Simulation summary

tetragonal zirconium oxide, [110] axis strained by +3%, remaining dimensions unchanged
functional: HSE06@PBE
calculated E_g^dir: 5.905 eV
experimental value: ZrO2 (tetragonal, P42/nmc): smallest direct gap = 5.87 eV (film, nanostructure, 5 nm layers in Al2O3 nanolaminate, Al2O3 absorption subtracted, optical transmission and reflection)